Computed values

one Pt atom on free-standing monolayer 1H-WSe2 with O in place of one Se of the upper face; r2SCAN+rVV10 (remark: this method missed its lab check); binding energy at the global-minimum site with respect to the free atom, positive if bound: 2.70 eV; ETS − E_free atom for penetration through the sheet: -0.23 eV; energy relative to bulk Pt at its deepest site: 3.41 eV; ΔETS for passing through the sheet (ref. bulk Pt): 5.88 eV; relative energy of the deepest site (zero: adatom on pristine sheet): -0.01 eV; energy relative to an adatom on the pristine sheet at the transition state for passing through: 2.46 eV
(001) surface of non-polar orthorhombic (Pbcn) ZrO2, with water at a chemical potential of -1.0 eV from a free molecule's energy at 0 K, lowest termination found; r2SCAN+rVV10 (remark: not checked against measurements; the Pbcn crystal isn't quite a minimum); water coverage: 7.1 H2O per nm²
Si(100)-(2×1), with one OH and one H on each dimer, and every OH on the same side of the row, reaction Si-H* + aniline → Si-NHPh* + H2, 1.18 nm² cell; r2SCAN+rVV10; H-H separation at the saddle point (bond formed in the reaction): 1.66 angstrom; dTS(N–Si) of the bond formed in the reaction: 1.94 angstrom; Si–H separation at the saddle point for the bond that breaks: 2.38 angstrom; N–H separation at the saddle point for the bond that breaks: 1.04 angstrom; lower limit on the imaginary-mode wavenumber at the TS: 393 cm^-1
star-C4 adsorbed on Mo(321), star-C4: three bare carbon atoms around a fourth; r2SCAN+rVV10//rev-vdW-DF2 (remark: the same calculation in rev-vdW-DF2 missed its lab check); ΔE_form (ref. CH4(g) and H2(g)): 5.95 eV
gaseous SnCl3(OH)⁻, doublet, anion of: trichloro(hydroxo)tin; ωB97X-D3(BJ); maximum Hirshfeld Nα − Nβ on one Cl atom: 0.20; spin population (Hirshfeld) of the hydroxido ligand: 0.05
h-BN-like AlN with 16.7% Lu substitution on the cation sublattice, layers constrained to be planar, stress-free, one quasi-random Al40Lu8N48 cell; DFT-LDA (remark: not checked against measurements); E − Ewz: 159.4 meV per formula unit
isolated neutral H–La diatomic system, lowest electronic state found, positive if the La end is positive; scalar-relativistic r2SCAN; dipole moment μ at an interatomic distance of 1.2 Å: 0.76 D; dipole moment μ at an interatomic distance of 1.3 Å: 0.73 D; dipole moment μ at an interatomic distance of 1.4 Å: 1.11 D; dipole moment μ at an interatomic distance of 1.5 Å: 1.38 D; dipole moment μ at an interatomic distance of 1.6 Å: 1.68 D
(2×2) oxygen-covered Ru(0001) surface at 1/4 monolayer coverage in hcp sites, reaction WF6 → WF5* + F* (dissociative adsorption), 1.01 nm² cell; r2SCAN+rVV10 (remark: the saddle covers only part of the step); zero-point correction to the activation barrier (from an intermediate): 0.00 eV; zero-point vibrational energy (ZPVE) correction to the TS energy, relative to the separated reactants: -0.01 eV
polar o-phase of Hf0.5Zr0.5O2 (Pca2_1) with Si substituting 6.25% of the cations and 1.56% of the O sites left vacant without charge compensation, stress-free, one quasi-random Hf15Zr15Si2O63 cell; DFT (PBEsol) (remark: not checked against measurements); direction-averaged clamped-strain static permittivity: 27.2; one third of the trace of the optical dielectric tensor: 5.30; clamped static relative permittivity along a (long axis): 20.2; static relative permittivity εr along the b axis at constant strain: 29.1; static relative permittivity εr along the polar c-axis at constant strain: 32.4
amorphous In-Ga-Zn oxide (In:Ga:Zn = 5:1:6), Zn atom (bonded to 4 O; 3.04 Å from the defect) at interstitial H (charge +1; as a hydroxyl; nearest metals In at 2.5 Å, In at 2.7 Å, In at 2.7 Å, Zn at 2.8 Å and Zn at 3.0 Å); LAK on r2SCAN geometries (remark: such values missed their lab check; a learned potential made the glass); electric quadrupole interaction constant C_Q(⁶⁷Zn): 32.9 MHz
elementary step Al(N(CH3)2)2* + CuI* → Al(N(CH3)2)2I* + Cu* on the Al termination of θ-CuAl2(001); harmonic transition-state theory on rev-vdW-DF2 (remark: this method missed its lab check on barriers); log10 of the forward reaction rate per site in s⁻¹ at unit coverages and 200 °C: 6.3; log10 of the forward reaction rate per site in s⁻¹ at unit coverages and 300 °C: 7.3; log10 of the forward reaction rate per site in s⁻¹ at unit coverages and 400 °C: 8.0
amorphous In-Ga-Zn-O (In:Ga:Zn = 1:2:1), In atom (bonded to 6 O; 3.78 Å from the defect) at interstitial H (charge -1; as a hydroxyl; nearest metals Ga at 2.3 Å, In at 2.4 Å, Ga at 2.6 Å, Zn at 2.6 Å and In at 2.6 Å); DFT (r2SCAN) (remark: not checked against measurements; a learned potential made the glass; metals trap two of the electrons, and in HSE06 such forms are almost never as stable as charge +1; includes a lasting rearrangement of the glass; without the cell's charged background, about 0.2 eV higher per unit of positive charge; with the core hole its sign may differ); initial-state In 1s core-level shift (CLS) from the mean In binding energy in the defect-free film: 0.05 eV; initial-state In 1s core-level shift (CLS) from the same atom's binding energy in the pristine structure: 0.34 eV
WC in P-6m2, freestanding 0.71 nm thick membrane with (0001) surface orientation, made, 5 atomic layers, both faces W-terminated, 300 K, current along [1-100]; PBEsol on rescaled r2SCAN geometries (remark: not checked against measurements); ballistic conductance per unit width at E − EF = -0.2 eV: 6.00 G₀/nm; ballistic conductance per unit width at E − EF = -0.1 eV: 5.93 G₀/nm; ballistic conductance per unit width at E − EF = +0.1 eV: 5.69 G₀/nm; ballistic conductance per unit width at E − EF = +0.2 eV: 5.54 G₀/nm
SiClI2* dissociation to SiI2* + Cl* on the CoSi2(110) surface exposing both Co and Si; harmonic transition-state theory on r2SCAN+rVV10//rev-vdW-DF2 (remark: the same calculation in rev-vdW-DF2 missed its lab check on barriers; an adsorbate has partly split); log10 of the reverse rate constant in s⁻¹ at 300 °C, per site at unit coverages: 8.4
P21/c monoclinic Hf0.5Zr0.5O2 with 12.5% La and 6.25% Ge cation-site substitution and 3.12% compensating O-site vacancies, stress-free, one quasi-random Hf13Zr13La4Ge2O62 cell; hybrid DFT (HSE06) (remark: not checked against measurements); minimum pseudocubic lattice parameter: 5.188 angstrom; intermediate pseudocubic lattice constant: 5.202 angstrom; longest pseudocubic lattice parameter: 5.345 angstrom
atomic fluorine on the Ru/Si-terminated (110) face of CsCl-structured RuSi, 0.97 nm² cell; r2SCAN+rVV10//rev-vdW-DF2 (remark: not checked against measurements; the surface itself rearranges; at best metastable in rev-vdW-DF2; may be too high, as it was run without spin); E_f per adsorbate at 10.3 nm⁻² (average, referenced to F2(g)): -3.53 eV
gaseous SiH3Br, name: bromosilane; r2SCAN-D4//ωB97X-D3(BJ) (remark: this method's mean absolute error is over its lab check's limit); VIE: 10.64 eV
beta-Si3N4 in P6_3/m, B at the Si position adjacent to a H interstitial (B_Si–H_i), charge 0; DFT (r2SCAN); N Bader charge (one atom, 3.8 Å from the defect center): -2.32 e; N Bader charge (one atom, 4.2 Å from the defect center): -2.32 e
Al0.75Sc0.25N (wurtzite), La content 8.33% of cation sites, (0001) film at +1% biaxial strain, one quasi-random Al32Sc12La4N48 cell; r2SCAN+rVV10; effective coordination number of Al: 3.9; mean Al bond length: 1.920 angstrom; effective coordination number of La: 4.1; mean La bond length: 2.335 angstrom; effective coordination number of Sc: 4.0; mean Sc bond length: 2.103 angstrom
removal of one hydrogen atom from an isolated RuHF molecule to leave RuF; PBE0-D3(BJ)//ωB97X-D3(BJ) (remark: not checked against measurements; a ground state's spin is unsure); bond dissociation energy (BDE) at 0 K: 2.67 eV
cubic Y2O3 in Ia-3, interstitial C; DD-RSH-CAM (remark: a lower state may be missing; a charge may not be stable; the host's gap may be too wide; this method missed its lab check); E(+2/+1) - E_VBM: 4.40 eV; E_CBM - E(+2/+1): 2.68 eV; E(+1/0) - E_VBM: 4.61 eV; E_CBM - E(+1/0): 2.47 eV; E(0/-1) - E_VBM: 4.80 eV; E_CBM - E(0/-1): 2.28 eV
gas-phase reaction Ca(mmp)2 → Ca(mmp) + mmp, mmp: 1-methoxy-2-methyl-2-propoxo; CCSD(T)//PBE0-D3(BJ) (remark: not checked against measurements); BDE at 298 K: 476.2 kJ/mol
gaseous Sc(OH)⁻, doublet, anion of: hydroxoscandium; ωB97X-D3(BJ); harm. freq. (mode 2/4, ascending): 51 cm^-1; harm. freq. (mode 3/4, ascending): 600 cm^-1; harm. freq. (mode 4/4, ascending): 4022 cm^-1
the aqueous reaction H3PO4 + GaCl2(AsH2)(H2O) → P(O)(OH)2(OGaCl2(H2O)) + AsH3, undissociated molecules at 1 mol/L in pure water, no explicit solvent; r2SCAN-D4/SMD//B3LYP-D4 (remark: checked against only a few measurements); reaction free energy at 25 °C: -28.8 kJ/mol
decomposition of adsorbed MoO2(NH2)Br to adsorbed MoO2Br and NH2 over the Mo/N-terminated (001) surface of β-Mo2N; optB88-vdW//rev-vdW-DF2 (remark: the same calculation in rev-vdW-DF2 missed its lab check); activation energy from the adsorbed reactant: 0.89 eV
bare cubic TaN(100), distorted, O atom (bonded to C, and to Ta of the surface; accepting an H bond from O) of intact adsorbed hexafluoroacetylacetone (enol), coverage 0.65 per nm²; r2SCAN ΔSCF on r2SCAN+rVV10 geometries (remark: its lab check passed, but had no case like this; the thin slab distorts; the surface is metastable, as it has a lower form; the slab is probably too thin, so it may be 0.4 eV off); O 1s binding energy (referenced to the Fermi level, calibrated to one measured line): 532.01 eV
third transition state in the aqueous cleavage of the Si-O bond of Si(OH)F2-OH by HF2⁻, 3 further explicit waters, etchant at 1 mol/L, associative path; at this point: Si-O breaks and H transfer; ωB97M-V/SMD//B3LYP-D4; Si-O WBO (bond to leaving group): 0.14; IAO net charge q(Si) of the central atom: 1.98 e; IAO-derived partial atomic charge on the O being displaced: -0.77 e
free-standing wz-ZnO(10-10) (bulk space group P6_3mc, thickness of 4 cation layers), bare; r2SCAN+rVV10 (remark: not checked against measurements; the k-mesh can miss a band edge); E_vac − E_CBM(bulk) averaged over both faces: 5.13 eV
glassy InGaZnO4, O atom (neighbours Ga at 1.80 Å (which has 4 O), Ga at 1.92 Å (5 O), In at 2.05 Å (6 O); 3.41 Å from the defect) at an O vacancy (charge +2; the missing O was bonded to 2 Ga and 1 Zn; nearest metals Ga at 2.3 Å, Zn at 2.6 Å, Ga at 3.0 Å, Ga at 3.4 Å and Zn at 3.4 Å), 1 eV broadening, energy scale calibrated to ZnO's measured peak; r2SCAN with half a core hole (remark: not checked against measurements; a learned potential made the glass); X-ray absorption cross-section σ at O K-edge peak 1 of 2: 0.96 Mb; O K-edge XAS intensity at the top of peak 2 of 2 (as a cross section): 1.29 Mb
amorphous In-Ga-Zn oxide (In:Ga:Zn = 1:1:4), O atom (bonded to 1 Ga and 3 Zn at 1.91 to 2.13 Å), defect-free, quenched sample 4; LAK on r2SCAN geometries (remark: such values missed their lab check; a learned potential made the glass); NQCC C_Q for ¹⁷O: 2.89 MHz
tetragonal (P42/nmc) HfO2 with Gd on 6.25% of the cation sites and Nb on 6.25% of the cation sites, stress-free, one quasi-random Hf28Gd2Nb2O64 cell; hybrid DFT (HSE06) (remark: not checked against measurements; the tetragonal cell is distorted, and is tetragonal only on average); one third of the trace of the optical dielectric tensor: 4.48
bare C54-phase TiSi2(001), HfCl4 adsorbed, 1.57 nm² cell; r2SCAN+rVV10 (remark: not checked against measurements; the slab has a lower form); molecular adsorption energy (negative if bound): -3.52 eV